First-principles data

## Pca2_1 HfO2 (011) slab in vacuum (8 cation layers), polar c axis, 37 Å² surface cell with 2 H2O adsorbed per face and 1 H⁺ moved from the P+ face to the P− face
r2SCAN on r2SCAN+rVV10 geometries results
remark: not checked against measurements; sensitive to the arrangement of H
vacuum level at the polarization's positive face minus that at its negative face: 1.38 eV

## Pca2_1 Hf0.5Zr0.5O2 (100) slab in vacuum (6 cation layers), polar along c, Hf and Zr ordered in alternate layers, after adsorption of 2 HF on each face of the 26 Å² cell
r2SCAN on r2SCAN+rVV10 geometries results
remark: not checked against measurements; sensitive to the arrangement of H
vacuum level at the polarization's positive face minus that at its negative face: -0.18 eV

## freestanding GaN thin film with (0001) orientation and 6 cation layers derived from the wurtzite structure (P63mc), 2×2 periodicity, ion pairs adsorbed at 3 per 35 Å², OH⁻ on the positive side and H⁺ on the negative side
r2SCAN on r2SCAN+rVV10 geometries results
remark: not checked against measurements; sensitive to the arrangement of H
vacuum level at the polarization's positive face minus that at its negative face: 2.73 eV

## Pca2_1 ZrO2 (101) slab in vacuum (6 cation layers), Ps along c, 1 × (OH⁻ on the + face, H⁺ on the − face) adsorbed per cell of area 37 Å²
r2SCAN+rVV10 results
remark: not checked against measurements; sensitive to the arrangement of H
vacuum level at the polarization's positive face minus that at its negative face: -0.01 eV
change in ionisation energy from the bare film (from the bulk band edge, mean of both faces): -0.30 eV

## freestanding ZnO thin film with (0001) orientation and 6 cation layers derived from the wurtzite structure (P63mc), 2×2 periodicity, ion pairs adsorbed at 2 per 36 Å², NH2⁻ on the positive side and H⁺ on the negative side
LDA on r2SCAN+rVV10 geometries results
remark: not checked against measurements; sensitive to the arrangement of H
vacuum level at the polarization's positive face minus that at its negative face: -0.25 eV

## a free-standing (0001) film of 6 cation layers cut from wurtzite (P63mc) AlN, 2×2 cell, with 4 × (F⁻ added on the positive face and H⁺ added on the negative face) per 33 Å² cell
r2SCAN on r2SCAN+rVV10 geometries results
remark: not checked against measurements; unsure, as the film's gap is nearly or fully closed in r2SCAN+rVV10; sensitive to the arrangement of H
vacuum level at the polarization's positive face minus that at its negative face: 5.27 eV